First-principles data

According to RPBE//r2SCAN+rVV10, the etch step (*Si)2SiF2 + Cl2(g) → (*Si)SiClF2 + *SiCl (Cl2 breaking the Si-Si back bond; once the site has reacted with 1 F2) on F-terminated Si(100)-(2×1) (one F per dimer atom) (1.18 nm² slab model) (remark: r2SCAN+rVV10 missed its lab check on barriers; a lower path may exist; for an etchant aimed at that atom, though a free one may go elsewhere) has a forward barrier from the adsorbed state of 0.76 eV, an E(TS) − E(separated reactants) of 0.93 eV and an overall activation barrier ΔE‡ (largest uphill difference between any state and a subsequent one) of 0.93 eV.
At the RPBE//r2SCAN+rVV10 level, the etch step CH2F2(g) → CH2F (on 1 La and 1 O) + F (on 3 La), with the surface's La-O formed (CH2F2 breaking its C-F bond) on clean hexagonal La2O3(0001) (1.20 nm² slab model) (remark: not checked against measurements; a lower path may exist) shows a forward barrier from the adsorbed state of 2.02 eV, an E(TS) − E(separated reactants) of 2.13 eV, a reverse barrier of 3.18 eV and an overall activation barrier ΔE‡ (largest uphill difference between any state and a subsequent one) of 2.13 eV.
At the r2SCAN+rVV10 level, the etch step (*N)3SiF + HCl(g) → (*N)2SiClF + *NH (HCl breaking the Si-N back bond) on a-Si3N4 with 4.3 NH2/nm² and 4.3 NH/nm² (at the silicon atom that originally has one 1.61 Å Si-F bond and 1.74, 1.74 and 1.75 Å Si-N bonds, losing the 1.74 Å bond, 1.16 nm² per cell) (remark: this method missed its lab check on barriers; a higher saddle may lie on the way; a proton is already shared or passed in the adsorbed state; its edge-sharing tetrahedra may be unusually reactive; one patch of a glass that a learned potential made; one site of one small amorphous model; the saddle covers only a later part of the step; the surface is metastable, as it has a lower form) shows a forward barrier from the adsorbed state of 2.29 eV.
At the HSE06-D3(BJ)//r2SCAN+rVV10 level, the etch step (*Ge)2(*GeH)Ge• + COF2(g) → (*Ge)2(*GeH)GeF + COF(g) (the dangling bond taking F from COF2) on Ge(100)-(2×1), with one H on each dimer atom (1.28 nm² cell) (remark: this method missed its lab check on barriers; semilocal DFT tends to lower or remove radicals' barriers) shows a forward barrier from the adsorbed state of 1.48 eV, an E(TS) − E(separated reactants) of 1.25 eV, a backward barrier from the surface-bound products of 0.95 eV and a ΔE_overall (maximum of later-state minus earlier-state energy, incl. desorption) of 1.48 eV.